Simulation summary

With RPBE ΔSCF on r2SCAN+rVV10 geometries, we obtain for a surface Ru atom (bonded to 6 Al and 4 Ru; level with the surface's top heavy atom; one of 8 alike) of bare RuAl (110) substrate (remark: its lab check passed, but had no case like this) a ruthenium 3d5/2 core-electron binding energy shift (ΔCEBE) from the same level in the substrate of -0.14 eV.